{"compound": "ordered MoS0.5Se1.5", "space_group": "P3m1, trigonal", "method": "MS2", "computed widest gap near the Fermi level [eV]": 0.769, "computed gap between filled and empty levels [eV]": 0.769}